Q: What does DFT-HSE06 give for CoGaGeSc2 (space group C2/m)?
A: The average volume per atom is 17.1 Å3/atom.